DFT results

hexagonal Ge2Ir3Pd3Si (space group P-6); PBEsol (remark: without LO-TO splitting); highest zone-center phonon 388 cm⁻¹
tetragonal CuPd3 (space group P4/mmm); HISS; volume 14.3 Å³ per atom
cubic HgRb2Se (space group Fm-3m), in the unit cell of Cs2HgSe; GW (G₀W₀@HSE06); calculated band gap 2.85 eV
tetragonal AgLaPt (space group P4/nmm); PBEsol; formation energy -0.75 eV per atom
monoclinic CGe3Si6 (space group Cm), under uniaxial strain of +3% in the [001] direction, other dimensions fixed; BLYP; calculated band gap 0.20 eV
rhombohedral Pd5Si (space group R32); SCAN+rVV10; density of states within about 0.2 eV of the Fermi level 0.637 states/eV per atom
orthorhombic Al2Ir2NiZnZr3 (space group Amm2); PBEsol; formation energy -0.76 eV per atom
Te4SbAs3I4 (space group Cm); HSE06+D3(BJ); hole mass (harmonic mean over directions) 0.414 m_e; highest zone-centre vibration of the computed cell 220.6 cm⁻¹; energy of mixing from TeAsI and TeSbI in the P21/m structure 4.443 meV/atom
chalcopyrite LiInSe2 (space group I-42d); SOGGA; mean electronic relative permittivity 6.016; long-wavelength refractive index (mean over directions) 2.453; birefringence (extraordinary less ordinary index) 0.088; vs expt.: LiInSe2 (Pna21): refractive index = 2.5178 (single crystal, at 550 nm, middle principal value, as-grown crystal, n_Y)
tetragonal ClGdTe (space group P4/nmm); r²SCAN; elastic constant C33 123.8 GPa; elastic constant C44 30.21 GPa; largest spin moment on one atom 7.006 μB; Poisson's ratio (Hill average) 0.285; longitudinal speed of sound in a polycrystal 4.005 km/s; transverse speed of sound in a polycrystal 2.198 km/s
orthorhombic As4B2Ga3Sb (space group Imm2); PET-OMat-S (machine-learned potential); lowest optical phonon at the zone centre (negative if imaginary) 51.00 cm⁻¹
trigonal SSe3TiZr (space group P3m1); rVV10; bulk modulus 37 GPa
hexagonal AuHf4N2Zn (space group P-6m2); HISS+SOC; volume 15.7 Å³ per atom
orthorhombic Ni5Sn (space group Cmmm); rev-vdW-DF2; formation energy -0.10 eV per atom
cubic PS3Sc4 (space group Pm-3m); PET-OMAD-S (machine-learned potential); volume 17.3 Å³ per atom
monoclinic InN6Y5 (space group P2/m), +0.8% biaxial strain parallel to (010); GW (G₀W₀@r2SCAN); calculated band gap 1.31 eV
rhombohedral AuCa2Co3 (space group R-3m), +1% biaxial strain parallel to (10-10); HSE06; calculated band gap 0.00 eV
orthorhombic NbNi8V3 (space group Immm), -0.5% biaxial strain parallel to (001); HSE06; volume 11.5 Å³ per atom
NbCo2Cu (space group Fm-3m), +1.5% biaxial strain in the (001) plane; PET-OMAD-S (machine-learned potential); volume 12.1 Å³ per atom
trigonal O6PbSeSr (space group P312), in the unit cell of SrPbTeO6; SCAN0; calculated band gap 3.40 eV
trigonal SSe2Te3Zn6 (space group P3m1); r²SCAN; formation energy -0.68 eV per atom
cubic AgTi3 (space group Pm-3n); HISS; density of states within about 0.4 eV of the Fermi level 0.695 states/eV per atom; highest zone-centre vibration of the computed cell 310.7 cm⁻¹
RuZnGa2 (space group P4/mmm); AM05; calculated band gap 0.00 eV
cubic In3Mg (space group Pm-3m); LDA; density of states within about 0.2 eV of the Fermi level 0.371 states/eV per atom; mean Fermi velocity 12.93 10⁵ m/s